Computed values

According to r2SCAN ΔSCF on r2SCAN+rVV10 geometries, a surface O atom (bonded to H and Hf, and to Si of the adsorbate; accepting an H bond from O; level with the adsorbate-free surface's top heavy atom) beside intact adsorbed SiF2 on OH-terminated amorphous HfO2 (6.7 OH nm⁻²) (coverage 0.84 per nm²) (remark: its lab check passed, but had no case like this; one small patch, and a learned potential made the glass) has a BE(O 1s) relative to E_vac of the surface prior to adsorption (single-line experimental calibration) of 537.39 eV, an oxygen 1s core-electron binding energy shift (ΔCEBE) from the same level in the substrate of 3.04 eV, an O 1s core-level shift excluding final-state screening, relative to the same line of the substrate of 1.62 eV and a core-hole screening contribution to the O 1s BE shift relative to the substrate signal of 1.42 eV.